Computed values

With rev-vdW-DF2, we obtain for SiH3SiHSiH3 adsorbed on Ni/Si-terminated NiSi(111) precovered with 7.8 Ni per nm² (1.16 nm² cell) (remark: an adsorbed state may be short-lived) a shortest bond from adsorbate Si to surface Ni of 2.31 Å, a shortest bond from adsorbate H to surface Ni of 1.54 Å, a longest Si-H bond length within the adsorbate of 1.82 Å and a longest Si-Si bond length within the adsorbate of 2.43 Å.

With rev-vdW-DF2, we obtain for SiH<sub>3</sub>CH<sub>3</sub> adsorbed at 5.7 CO nm⁻² precoverage on the Ni-terminated δ-Ni<sub>2</sub>Si(100) surface (axes b<a<c) (supercell area of 1.05 nm²) (remark: the layer rearranges into a higher form than its reference, and a lower one may exist) a shortest bond from adsorbate Si to surface Ni of 2.29 Å, a shortest bond from adsorbate H to surface Ni of 1.56 Å, a longest C-H bond length within the adsorbate of 1.10 Å, a C-Si bond length within the adsorbate of 1.87 Å and a longest Si-H bond length within the adsorbate of 1.77 Å.

With rev-vdW-DF2, we obtain for atomic Si adsorbed on Si-terminated NiSi2(111) precovered with 5.2 CH3 per nm² (supercell area of 1.15 nm²) a shortest bond from adsorbate Si to surface Ni of 2.42 Å and a shortest bond from adsorbate Si to surface Si of 2.53 Å.